formula & symmetry & system & functional & remark & result \\
\hline
ZrTi$_3$Co$_2$Ni$_2$Ge$_4$ & #6 & - & PET-OMat-S (machine-learned potential) & - & compression modulus 153 GPa \\
Sc$_5$Rh$_6$Ga & #71 & neutral Sc-site vacancy (VSc) (site 3 of 3), 24-atom simulation cell, with respect to the elemental phases & HSE06 & doubtful: it includes the strain energy of another functional's geometry & defect formation enthalpy ΔH$_f$ 3.77 eV \\
Ta3Mo & P-1 & neutral Ta-on-Mo antisite, 32-atom cell, Ta-rich & AM05 & doubtful: it includes the strain energy of another functional's geometry & defect formation enthalpy ΔH$_f$ -0.08 eV \\
MoBiO4 & Pnc2 & (010) surface, 8.1 Å film & HSE06 & - & calculated band gap 1.24 eV \\